Simulation summary

## SiH₂SiH₂(ads) → 2 SiH₂(ads) on Mo(111)
harmonic transition-state theory on optB88-vdW//rev-vdW-DF2 results
remark: the same calculation in rev-vdW-DF2 missed its lab check on barriers; the barrier may be too low, as DFT didn't follow the whole path; the saddle is mainly another motion than the bond's breaking
log₁₀ of the forward rate constant k_f (s⁻¹) at 200 °C: 7.1
log₁₀ of the forward rate constant k_f (s⁻¹) at 300 °C: 8.2
log₁₀ of the forward rate constant k_f (s⁻¹) at 400 °C: 9.0
common logarithm of the rate constant of the back reaction in s⁻¹ per site, at 300 °C and unit coverages: -1.9